1. BaPd(PO4)2 in C2/m: r2SCAN density-of-states mass of conduction electrons 4.4 mₑ, 300 K effective density of conduction-band states N_C 2.3e+20 cm^-3, ΔE to next CB 0.49 eV, m_h* 4.0 mₑ, density of states effective mass of holes 6.5 mₑ, effective DOS N_v (T = 300 K) 4.2e+20 cm^-3
2. rhombohedral C12H24INaO6 in R-3: r2SCAN+rVV10 elastic stiffness C11 26.0 GPa, elastic stiffness C12 8.4 GPa, elastic stiffness C13 12.0 GPa, elastic stiffness C33 28.8 GPa, elastic stiffness C44 10.5 GPa, elastic stiffness C14 0.7 GPa
3. Sr2Pd4AlSn3 in P-4m2: r2SCAN n(Pd 4d) per atom summed over filled states 9.4, barycentre of the filled part of the Pd 4d band referenced to the Fermi energy -3.31 eV, n(Al 3p) per atom summed over filled states 2.2, barycentre of the filled part of the Al 3p band referenced to the Fermi energy -2.69 eV, n(Sn 5s) per atom summed over filled states 1.5, barycentre of the filled part of the Sn 5s band referenced to the Fermi energy -7.58 eV
4. tetragonal CsFeF4 in P4/nmm: HSE06 max abs(m) in Fe atomic spheres 4.06 Bohr magnetons, max abs(m) in F atomic spheres 0.12 Bohr magnetons
5. rhombohedral Sc2Pd4InSn in R-3m: r2SCAN EFG tensor eigenvalue V_zz for Sc 0.00 ×10²¹ V/m², EFG tensor eigenvalue V_zz for In -0.33 ×10²¹ V/m², EFG asymmetry parameter η at the In site 0.00, absolute value of eQV_zz/h at the indium nucleus 6.14 MHz, highest pure quadrupole resonance frequency of indium 1.02 MHz, EFG tensor eigenvalue V_zz for Sn 0.18 ×10²¹ V/m²
6. Ta5VRh2 in P-4m2: r2SCAN n(Ta 5d) per atom summed over filled states 4.0, barycentre of the filled part of the Ta 5d band referenced to the Fermi energy -2.46 eV, n(V 3d) per atom summed over filled states 3.8, barycentre of the filled part of the V 3d band referenced to the Fermi energy -1.68 eV, n(Rh 4d) per atom summed over filled states 8.1, barycentre of the filled part of the Rh 4d band referenced to the Fermi energy -3.46 eV
7. tetragonal SrIr2Si2 in I4/mmm: r2SCAN nearest-neighbour Ir–Si distance 2.40 Å, nearest-neighbour Sr–Si distance 3.24 Å
8. triclinic K2Pd(SO4)2 in P-1: HSE06 computed band gap 3.71 eV
9. rhombohedral MnAu6Zn8 in R-3: r2SCAN mean Mn Bader volume 12.5 Å³, mean Au Bader volume 22.6 Å³, mean Zn Bader volume 14.0 Å³
10. orthorhombic YScGaGe in Amm2: r2SCAN nearest-neighbour Ga–Ge distance 2.57 Å, nearest-neighbour Y–Ge distance 2.91 Å, nearest-neighbour Sc–Ge distance 2.92 Å
11. tetragonal LaTiAs in P4/nmm: r2SCAN average interband ε₂ between 800 and 2500 nm 30
12. rhombohedral Sc4HfAl2 in R-3m: r2SCAN absolute value of eQV_zz/h at the aluminum nucleus 2.31 MHz, highest pure quadrupole resonance frequency of aluminum 0.694 MHz
13. Sc in Fm-3m: r2SCAN Sc 3d projected DOS at the Fermi level (states/eV per Sc atom) 0.84
14. tetragonal La2IrZn7 in P-4m2: r2SCAN hyperbolic bandwidth 0.00 eV, average interband ε₂ between 800 and 2500 nm 50
15. tetragonal Mn2Ni9As in P4/mmm: r2SCAN elastic stiffness C11 266 GPa, elastic stiffness C12 154 GPa, elastic stiffness C13 150 GPa, elastic stiffness C33 263 GPa, elastic stiffness C44 120 GPa, elastic stiffness C66 127 GPa
16. tetragonal Ta2Nb5Ga in I4/mmm: r2SCAN absolute value of eQV_zz/h at the gallium nucleus 4.92 MHz, highest pure quadrupole resonance frequency of gallium 2.46 MHz